Computed values

| Formula | Space group | Case | Method | Result |
|---|---|---|---|---|
| cubic C$_{4}$H$_{12}$Br$_{4}$FeN | F$\bar{4}$3m | - | r²SCAN+D3(BJ) | orientationally averaged effective hole mass (harmonic average) 1.181 m₀; maximum local spin moment 3.860 μ_B |
| 1T-HfSe2 | P-3m1 | +1.5% uniaxial strain along [0001] | optB88-vdW | orientationally averaged effective hole mass (harmonic average) 0.258 m₀; strain energy 0.847 meV per atom; uniaxial tensile stress (negative in compression) 0.646 GPa |
| SrAg2Te2 | I4/mmm | - | r²SCAN-L | orientationally averaged effective hole mass (harmonic average) 0.477 m₀; ΔE (vs. P$\bar{3}$m1 phase) 67.03 meV per atom |
| monoclinic Y$_{6}$ScInN$_{8}$ | P2/m | - | r²SCAN | orientationally averaged effective hole mass (harmonic average) 0.492 m₀ |